First-principles data

formula & space group & system & theory & remark & result \\
\hline
α-quartz silica & #154 & vacancy–C defect pair (Vac_O–C_Si), in the q = -2 charge state & DFT-r2SCAN & such values missed their lab check & initial-state O 1s binding-energy shift from the perfect crystal (one atom 3.4 Å from the defect's centre) -1.60 eV; initial-state O 1s binding-energy shift from the perfect crystal (one atom 3.7 Å from the defect's centre) -1.31 eV; initial-state O 1s binding-energy shift from the perfect crystal (one atom 4.0 Å from the defect's centre) -1.25 eV; initial-state O 1s binding-energy shift from the perfect crystal (one atom 4.1 Å from the defect's centre) -1.32 eV; initial-state O 1s binding-energy shift from the perfect crystal (one atom 4.5 Å from the defect's centre) -1.98 eV; initial-state O 1s binding-energy shift from the perfect crystal (one atom 5.2 Å from the defect's centre) -2.00 eV \\
O-site vacancy in amorphous quaternary In–Ga–Zn–O, In:Ga:Zn = 3:1:1 & - & independent structural model 5 with 168 atoms & HSE06 (relaxed in HSE06) + transition-state theory with r2SCAN prefactors & a learned potential made the glass; not checked against measurements; corrected for the glass's own relaxation & activation energy of the defect's diffusivity (charge +2, 100 to 400 °C) 0.83 eV; log10 of the diffusivity's Arrhenius prefactor in cm²/s (charge +2, 100 to 400 °C) -2.6 \\
low-density non-crystalline InGaZnO4 (mass density 5.53 g/cm³) & - & O atom (bonded to 1 In, 1 Ga and 2 Zn; 3.87 Å from the defect) at interstitial H (charge -1; as H on metal; nearest metals Zn at 1.8 Å, In at 1.9 Å, Zn at 2.5 Å, Ga at 2.8 Å and In at 3.1 Å) & HSE06 on r2SCAN geometries & such values missed their lab check; a learned potential made the glass; usually not the lowest form at this charge & quadrupole coupling C_Q of ¹⁷O 2.75 MHz \\
gaseous BCl2(NHtBu) & - & name: (tert-butylamino)dichloroborane & ωB97X-D3(BJ) & - & Hirshfeld charge on the B atom 0.16 e; least positive Hirshfeld charge on one Cl atom -0.11 e; most positive Hirshfeld charge on one Cl atom -0.08 e; Hirshfeld charge on the tert-butylamido ligand 0.03 e \\
fluorinated β-Ga2O3(010), with 2.9 terminal F and 8.7 bridging F per nm² & - & etch step *GaF3 + HCl(g) → *GaF3-Cl + H (on 1 O) (HCl splitting its H-Cl bond), 1.37 nm² cell & RPBE//r2SCAN+rVV10 & not checked against measurements; the surface is metastable, as it has a lower form & activation barrier (from the adsorbed state) 1.41 eV; transition-state energy (relative to the separated reactants) 1.39 eV \\
bare Ru(0001) surface & - & reaction AlMe3 → AlMe2* + Me* (AlMe3 = trimethylaluminium) at a full inhibitor layer of (dimethylamino)trimethylsilane (bound by SiMe3(NMe2) → SiC5H14N* + ½ H2; 1.9 per nm²), cell footprint 1.57 nm², gas pressure set to 10 Pa & transition-state theory on r2SCAN+rVV10 & not checked against measurements; from a constrained structure, not a true saddle; other bonds change too; the inhibitors move aside, over an unknown barrier; the top may be a constrained point on the way into the layer; with estimated vibrations & Arrhenius activation energy of the reaction from the adsorbed state (250 °C) 0.49 eV; log10 of the prefactor of the reaction from the adsorbed state in s⁻¹ (250 °C) 13.5; log10 of the rate constant of the reaction from the adsorbed state in s⁻¹ (250 °C) 8.8; log10 of the reverse rate constant in s⁻¹ (250 °C) -0.9; log10 of the forward rate per site in s⁻¹, ignoring the reverse reaction (250 °C) 2.4 \\
Se vacancy with added F near the interface of amorphous HfO2 on monolayer WSe2 & - & z = 1.6 Å into the WSe2 monolayer, with z = 0 at interface 1 & TASK & one site in one model; shallow levels aren't counted; includes a wider rearrangement of the stack; its depth differs with its charge & stable charge with the Fermi level at the VBM of monolayer WSe2 1 e; stable charge with the Fermi level at the CBM of monolayer WSe2 -1 e \\
a 3-atom Rh cluster on bare Si0.5Ge0.5(100), with buckled dimers (p(2×2)) & - & lowest form found, including any reaction with the surface & DFT-PBEsol & the same calculation in r2SCAN+rVV10 missed its lab check; an atom lies within the surface; may include a change of the surface itself; it reacts with the surface, and a lower structure may well be missing & binding energy per atom against isolated adatoms (positive if bound) 0.62 eV \\
Rh + Cd system (two neutral atoms in free space) & - & lowest electronic state found, relative to the separated-atom limit & scalar-relativistic ωB97M-V & not checked against measurements & interaction energy (1.4 Å apart) 42.35 eV; interaction energy (1.5 Å apart) 27.53 eV; interaction energy (1.6 Å apart) 17.62 eV; interaction energy (1.8 Å apart) 6.725 eV; interaction energy (2 Å apart) 1.852 eV; interaction energy (2.2 Å apart) -0.192 eV \\
alpha-Al2O3 & R-3c & interstitial Co, net spin 2 μB at charge +3 and 3 μB at charge +2, in a metastable form at charge +3 & DFT-r2SCAN & a lower electronic state was found & mass-weighted displacement ΔQ between the charge states (+3/+2) 1.21 amu^½ Å; largest displacement of an atom between the charge states (+3/+2) 0.11 Å \\
bare C54-TiSi2(001) & - & surface Si atom (bonded to 4 Ti and Si, and to In of the adsorbate; level with the adsorbate-free surface's top heavy atom; one of 2 alike) beside intact adsorbed InMe3, coverage 0.64 per nm² & r2SCAN ΔSCF on r2SCAN+rVV10 geometries & its lab check passed, but had no case like this; the thin slab distorts; the surface is metastable, as it has a lower form; at best metastable, as a reacted form is lower & core-level Si 2p3/2 binding energy (from the Fermi level, calibrated to one measured line) 99.17 eV; core-level Si 2p3/2 binding-energy shift (relative to the substrate's own line) 0.20 eV; initial-state part of the Si 2p3/2 shift (relative to the substrate's own line) 0.40 eV; final-state (screening) part of the Si 2p3/2 shift (relative to the substrate's own line) -0.20 eV \\
Ti at the Σ3 (111)[1-10] symmetric tilt grain boundary in fcc Al & - & substituting for Al on the boundary plane, one solute atom per 0.83 nm² & DFT-r2SCAN & this method missed its lab check; may depend on the cell's size & segregation energy from a substitutional site in bulk Al (negative if bound) 0.00 eV \\
BF3_ads on rhodium (111) & - & - & optB88-vdW//rev-vdW-DF2 & the same calculation in rev-vdW-DF2 missed its lab check & adsorption energy (negative if bound) -0.28 eV; formation energy (against HF(g), BH3(g) and H2(g)) -4.51 eV \\
CHCCHCHCHC_ads on copper (111) & - & - & RPBE//rev-vdW-DF2 & the same calculation in rev-vdW-DF2 missed its lab check & formation energy (against CH4(g) and H2(g)) 10.54 eV \\
reaction CoCp(CO)2* + H* → Co(CO)2* + CpH* on Co/Si-terminated CoSi(100) & - & - & harmonic transition-state theory on optB88-vdW//rev-vdW-DF2 & the same calculation in rev-vdW-DF2 missed its lab check on barriers; only an estimate, as no saddle converged & log10 of the forward rate constant in s⁻¹ (200 °C, per site at unit coverages) 2.2; log10 of the forward rate constant in s⁻¹ (300 °C, per site at unit coverages) 4.4; log10 of the forward rate constant in s⁻¹ (400 °C, per site at unit coverages) 6.0; log10 of the backward rate constant in s⁻¹ (300 °C, per site at unit coverages) 0.9 \\
hexagonal gallium nitride & - & N–Ge defect pair (N_i–Ge_Ga), charge 0, Cs symmetry, local vibrational mode: the highest of 5, mainly a stretch of N-N & PBEsol at r2SCAN's lattice & - & harmonic wavenumber 1114 cm-1 \\